Dy2RbCl7 (space group Pnma) by r2SCAN+rVV10 → vibrational contribution to the free energy at 50 K 27 meV/atom, vibrational contribution to the free energy at 100 K 21 meV/atom, vibrational contribution to the free energy at 200 K -2 meV/atom, vibrational contribution to the free energy at 298 K -36 meV/atom, vibrational contribution to the free energy at 600 K -185 meV/atom, vibrational contribution to the free energy at 1000 K -442 meV/atom
IrCa3O6 (space group P21/c) by r2SCAN → vibrational contribution to the free energy at 50 K 62 meV/atom, vibrational contribution to the free energy at 100 K 60 meV/atom, vibrational contribution to the free energy at 200 K 51 meV/atom, vibrational contribution to the free energy at 298 K 33 meV/atom, vibrational contribution to the free energy at 600 K -57 meV/atom, vibrational contribution to the free energy at 1000 K -232 meV/atom
belovite-type NaSr3GdP3O12F by r2SCAN → vibrational contribution to the free energy at 50 K 78 meV/atom, vibrational contribution to the free energy at 100 K 76 meV/atom, vibrational contribution to the free energy at 200 K 65 meV/atom, vibrational contribution to the free energy at 298 K 47 meV/atom, vibrational contribution to the free energy at 600 K -41 meV/atom, vibrational contribution to the free energy at 1000 K -211 meV/atom
AuNiF6 (space group R-3) by r2SCAN+U → vibrational contribution to the free energy at 50 K 51 meV/atom, vibrational contribution to the free energy at 100 K 49 meV/atom, vibrational contribution to the free energy at 200 K 37 meV/atom, vibrational contribution to the free energy at 298 K 15 meV/atom, vibrational contribution to the free energy at 600 K -88 meV/atom, vibrational contribution to the free energy at 1000 K -283 meV/atom
Y2(CN2)3 (space group R-3c) by r2SCAN → vibrational contribution to the free energy at 50 K 108 meV/atom, vibrational contribution to the free energy at 100 K 106 meV/atom, vibrational contribution to the free energy at 200 K 97 meV/atom, vibrational contribution to the free energy at 298 K 81 meV/atom, vibrational contribution to the free energy at 600 K 2 meV/atom, vibrational contribution to the free energy at 1000 K -151 meV/atom
W3CrS8 (space group P-6m2) by r2SCAN+rVV10 → vibrational contribution to the free energy at 50 K 52 meV/atom, vibrational contribution to the free energy at 100 K 51 meV/atom, vibrational contribution to the free energy at 200 K 40 meV/atom, vibrational contribution to the free energy at 298 K 21 meV/atom, vibrational contribution to the free energy at 600 K -75 meV/atom, vibrational contribution to the free energy at 1000 K -261 meV/atom
Al2Hf3 (space group P42/mnm) by r2SCAN → vibrational contribution to the free energy at 50 K 33 meV/atom, vibrational contribution to the free energy at 100 K 28 meV/atom, vibrational contribution to the free energy at 200 K 8 meV/atom, vibrational contribution to the free energy at 298 K -23 meV/atom, vibrational contribution to the free energy at 600 K -159 meV/atom, vibrational contribution to the free energy at 1000 K -398 meV/atom
NbFeF6 (space group P-1) by r2SCAN+U → vibrational contribution to the free energy at 50 K 48 meV/atom, vibrational contribution to the free energy at 100 K 45 meV/atom, vibrational contribution to the free energy at 200 K 31 meV/atom, vibrational contribution to the free energy at 298 K 8 meV/atom, vibrational contribution to the free energy at 600 K -103 meV/atom, vibrational contribution to the free energy at 1000 K -308 meV/atom
ZnO (zinc oxide) (space group P3m1) by r2SCAN → vibrational contribution to the free energy at 50 K 59 meV/atom, vibrational contribution to the free energy at 100 K 57 meV/atom, vibrational contribution to the free energy at 200 K 46 meV/atom, vibrational contribution to the free energy at 298 K 27 meV/atom, vibrational contribution to the free energy at 600 K -68 meV/atom, vibrational contribution to the free energy at 1000 K -251 meV/atom
β-Gd2B4O9 by r2SCAN → vibrational contribution to the free energy at 50 K 107 meV/atom, vibrational contribution to the free energy at 100 K 106 meV/atom, vibrational contribution to the free energy at 200 K 101 meV/atom, vibrational contribution to the free energy at 298 K 90 meV/atom, vibrational contribution to the free energy at 600 K 29 meV/atom, vibrational contribution to the free energy at 1000 K -100 meV/atom
AsS2 (space group C2) by r2SCAN+rVV10 → vibrational contribution to the free energy at 50 K 39 meV/atom, vibrational contribution to the free energy at 100 K 35 meV/atom, vibrational contribution to the free energy at 200 K 16 meV/atom, vibrational contribution to the free energy at 298 K -12 meV/atom, vibrational contribution to the free energy at 600 K -138 meV/atom, vibrational contribution to the free energy at 1000 K -365 meV/atom
InAuS2 (space group P63/mmc) by r2SCAN → vibrational contribution to the free energy at 50 K 33 meV/atom, vibrational contribution to the free energy at 100 K 27 meV/atom, vibrational contribution to the free energy at 200 K 5 meV/atom, vibrational contribution to the free energy at 298 K -27 meV/atom, vibrational contribution to the free energy at 600 K -169 meV/atom, vibrational contribution to the free energy at 1000 K -416 meV/atom
Ag2In2TeSe3 (space group C2) by r2SCAN+rVV10 → vibrational contribution to the free energy at 50 K 20 meV/atom, vibrational contribution to the free energy at 100 K 11 meV/atom, vibrational contribution to the free energy at 200 K -19 meV/atom, vibrational contribution to the free energy at 298 K -60 meV/atom, vibrational contribution to the free energy at 600 K -232 meV/atom, vibrational contribution to the free energy at 1000 K -519 meV/atom
y-yttrium disilicate by r2SCAN → vibrational contribution to the free energy at 50 K 84 meV/atom, vibrational contribution to the free energy at 100 K 83 meV/atom, vibrational contribution to the free energy at 200 K 76 meV/atom, vibrational contribution to the free energy at 298 K 62 meV/atom, vibrational contribution to the free energy at 600 K -13 meV/atom, vibrational contribution to the free energy at 1000 K -165 meV/atom
SrInAs (space group Pnma) by r2SCAN+rVV10 → vibrational contribution to the free energy at 50 K 20 meV/atom, vibrational contribution to the free energy at 100 K 14 meV/atom, vibrational contribution to the free energy at 200 K -14 meV/atom, vibrational contribution to the free energy at 298 K -53 meV/atom, vibrational contribution to the free energy at 600 K -216 meV/atom, vibrational contribution to the free energy at 1000 K -492 meV/atom
PtP2O6 (space group Pmna) by r2SCAN → vibrational contribution to the free energy at 50 K 99 meV/atom, vibrational contribution to the free energy at 100 K 97 meV/atom, vibrational contribution to the free energy at 200 K 89 meV/atom, vibrational contribution to the free energy at 298 K 76 meV/atom, vibrational contribution to the free energy at 600 K 5 meV/atom, vibrational contribution to the free energy at 1000 K -139 meV/atom